Within PET-OMat-S (machine-learned potential), the (11-20) facet of Ta3C2 (tantalum carbide) (R-3m) (d_slab = 6.2 Å) is found to have a surface energy of 3.21 J/m2.

The (11-20) surface of Hf3NbC2Si2 (P3m1) (8.0 Å film) was studied in hybrid DFT (HSE06) (remark: doubtful: it includes the strain energy of another functional's geometry), where its surface energy equals 2.32 J/m2.